Calculated properties

At the rVV10 level, rhombohedral RbPtF6 in No. 166 (remark: doubtful: it includes the strain energy of another functional's geometry) shows a formation energy of -1.86 eV/atom. At the r2SCAN level, hexagonal SrAu3Zn2 in No. 191 shows a formation energy of -0.50 eV/atom. According to rMS-RPBEl, HfSi2 in P6222 has a formation energy of -0.46 eV/atom. At the PBEsol+D3(BJ) level, Cs2RbKF4 in P2/m shows a formation energy of -2.94 eV/atom. According to r2SCAN, cubic LiCaZrAu in No. 216 has a formation energy of -0.18 eV/atom. Measurements on YPd (phase not stated) find a formation enthalpy of -190 kJ/mol (298 K, high temperature calorimetry). According to r2SCAN+SOC, YPd in Cmcm has a formation energy of -0.94 eV/atom. At the r2SCAN level, orthorhombic Mg2La3In in No. 65 shows a formation energy of -0.31 eV/atom. At the PET-OMat-S (machine-learned potential) level, rhombohedral CdAlAsSe in No. 160 shows a formation energy of -0.54 eV/atom. According to SevenNet-l3i5 (machine-learned potential), rhombohedral Lu2C3N6 in No. 167 has a formation energy of -0.91 eV/atom. At the PET-OMAD-S (machine-learned potential) level, tetragonal Zr2InSn in No. 123 shows a formation energy of -0.44 eV/atom. According to r2SCAN, tetragonal Rh3Al in No. 139 has a formation energy of -0.52 eV/atom. At the rev-vdW-DF2 level, orthorhombic Sr2Pt2In in No. 71 shows a formation energy of -0.77 eV/atom. At the LDA level, monoclinic CaPb2WO6 in No. 12 (remark: doubtful: it includes the strain energy of another functional's geometry) shows a formation energy of -2.30 eV/atom. According to LDA, trigonal SrGe2S3 in No. 164 has a formation energy of -0.94 eV/atom. At the PET-OMat-S (machine-learned potential) level, rhombohedral Cd2HgMnS4 in No. 160 (remark: not the ground state) shows a formation energy of -0.49 eV/atom. According to r2SCAN+rVV10, Y3Ru2Pt in P4/mmm has a formation energy of -0.68 eV/atom. According to r2SCAN, HfW2N3 in R32 has a formation energy of -0.80 eV/atom. According to r2SCAN, tetragonal TaGe in No. 109 has a formation energy of -0.02 eV/atom. According to BEEF-vdW, Cd2Ga2S5 in P-3m1 has a formation energy of -0.65 eV/atom. At the r2SCAN level, rhombohedral Ge9C in No. 160 shows a formation energy of 0.28 eV/atom. According to PET-MAD-S 1.6 (machine-learned potential), tetragonal V2AgCu in No. 99 has a formation energy of 0.19 eV/atom. According to LDA, tetragonal In3Ga2Al2As7 in No. 119 (remark: doubtful: it includes the strain energy of another functional's geometry) has a formation energy of -0.29 eV/atom. According to r2SCAN, PbAgBi in P63mc has a formation energy of 0.06 eV/atom. According to HSE06, orthorhombic LiTlBr2 in No. 63 has a formation energy of -1.34 eV/atom. At the PBEsol level, trigonal Ag2In2Sb in No. 164 shows a formation energy of 0.07 eV/atom. According to LDA, orthorhombic HfGa2 in No. 63 has a formation energy of -0.43 eV/atom. According to RPA@r2SCAN, orthorhombic NbWB2 in No. 38 has a formation energy of -0.62 eV/atom. According to rev-vdW-DF2, tetragonal ZnInAlS4 in No. 82 has a formation energy of -0.94 eV/atom. According to r2SCAN+D3(BJ), BiVO4 in Pbcn has a formation energy of -2.12 eV/atom. At the PBEsol level, TaNbRu in Fmmm shows a formation energy of -0.07 eV/atom. At the optPBE-vdW level, stannite Cu2HgSnSe4 in I-42m shows a formation energy of -0.25 eV/atom. According to r2SCAN+SOC, Ga5N2P2Sb in R3m has a formation energy of -0.13 eV/atom.